DFT results

triclinic Au2Cu3Pt2 (space group P-1, #2), Zn substitutional on Au, 1-in-8 replacement
functional: r2SCAN
ΔE_sub: -0.80 eV

tetragonal Hf4RhZn (space group P4/mmm, #123), Ti substitutional on Hf (13-fold site), 1-in-16 replacement
functional: AM05
N(E) within ~0.4 eV of EF: 0.688 states/eV per atom

hexagonal P3Ti5 (space group P63/mcm, #193), neutral P self-interstitial, 32-atom cell, P-rich growth conditions
functional: r2SCAN
energy of formation: -1.58 eV

monoclinic S2SbSnY4 (space group P2/m, #10)
functional: PBEsol
N(E) within ~0.4 eV of EF: 0.405 states/eV per atom
VRH shear modulus G: 39.01 GPa
Young's modulus (Voigt–Reuss–Hill average): 99.78 GPa
highest Gamma-point phonon wavenumber of the calculated cell: 256.4 cm⁻¹
Hill-averaged Poisson ratio: 0.279
longitudinal sound speed in the polycrystalline material: 4.761 km/s

K3YB2O6 (space group Pnnm), Al substituting for B, 25% Al
functional: DD-RSH-CAM
calculated largest spacing between adjacent energy levels near the Fermi level: 6.751 eV
calculated energy separation between the highest filled and lowest empty states: 6.751 eV

TiMo (space group Pmmn), (010) surface, 14.1 Å film
functional: HSE06
calculated band gap Eg: 0.00 eV

hexagonal AuBa4Rh2Zn (space group P-6m2, #187), neutral antisite Zn on the Au sublattice, pure-element reservoirs, 32-atom supercell
functional: r2SCAN
energy of formation: 0.13 eV

Cs2PbSnGeTe4 (space group Cm)
functional: HSE06
E_f: -0.61 eV per atom

orthorhombic AsCo2Sc5 (space group Fmmm, #69), neutral Co monovacancy, pure-element reservoirs, 32-atom supercell
functional: r2SCAN+rVV10
energy of formation: 0.79 eV

monoclinic Al5As6Ga2InP2 (space group Cm, #8)
functional: PET-MAD-S 1.6+D3(BJ) (machine-learned potential)
mean atomic volume: 22.6 Å^3/atom

triclinic O6Sc2VZn (space group P1, #1), neutral Sc monovacancy (site 1 of 2), pure-element reservoirs, 30-atom supercell
functional: r2SCAN+D3(BJ)
remark: doubtful: it includes the strain energy of another functional's geometry
energy of formation: 7.75 eV

rhombohedral BrIN2Sr4 (space group R-3m, #166), neutral Sr self-interstitial, supercell of 32 atoms
functional: r2SCAN+D4
net magnetic moment of the simulation cell (spin only): 2 μ_B
largest on-site spin moment: 0.200 μ_B

NaHgF3 (space group R3c), (11-20) surface, 11.7 Å film
functional: HSE06
⟨dNN⟩: 2.190 Å
vertical distance between the film's topmost and bottommost nuclei: 10.51 Å
minimum distance between any two atoms: 2.051 Å

Hf3Rh2NiInAl2 (space group Cm)
functional: r2SCAN
length of lattice vector a: 7.348 Å
unit-cell edge length b: 12.64 Å
unit-cell edge length c: 3.271 Å

triclinic BiCdSb (space group P1, #1), neutral Cd monovacancy (site 2 of 2), pure-element reservoirs, 36-atom supercell
functional: r2SCAN+D3(BJ)-ATM
energy of formation: 0.34 eV

Ga4TeSe2S (space group Pm)
functional: rev-vdW-DF2
average electron effective mass: 0.14 m_e

rhombohedral Hf2MgPt4Zn(10-10) slab (space group R-3m, #166), 5.2 Å thin film
functional: PET-OMat-S (machine-learned potential)
specific surface energy: 1.26 J m⁻²

hexagonal Hf3In (space group P63/mmc, #194)
functional: SevenNet-0 (machine-learned potential)
VRH shear modulus G: 13.41 GPa
Young's modulus (Voigt–Reuss–Hill average): 38.67 GPa
elastic modulus C11: 142.2 GPa
elastic modulus C12: 110.1 GPa
elastic modulus C13: 91.61 GPa
elastic modulus C33: 130.9 GPa

tetragonal Al4Mo(001) slab (space group I4/m, #87), 10.5 Å thin film
functional: r2SCAN
specific surface energy: 1.90 J m⁻²

orthorhombic AlCZr2 (space group Cmcm, #63)
functional: r2SCAN
N(E) within ~0.4 eV of EF: 0.351 states/eV per atom

Mg4La2IrRh (space group Amm2), Ca substituting for Mg (next to 2 Ir, 5 La, 4 Mg and 1 Rh), 1 in 12
functional: SCAN+rVV10
N(E) within ~0.4 eV of EF: 0.609 states/eV per atom

rhombohedral Al2Au4MgY (space group R-3m, #166), neutral Al monovacancy, supercell of 32 atoms
functional: r2SCAN
N(E) within ~0.4 eV of EF: 0.355 states/eV per atom

monoclinic HfO4V(010) slab (space group P21/c, #14), 7.7 Å thin film
functional: HSE06
remark: doubtful: it includes the strain energy of another functional's geometry
specific surface energy: 0.92 J m⁻²

VNi7 (space group P-6m2), neutral Ni vacancy (site 2 of 3), 24-atom cell
functional: r2SCAN
average outward breathing displacement of the defect's nearest neighbours: -0.032 Å
displacement d_max of the most displaced host atom: 0.067 Å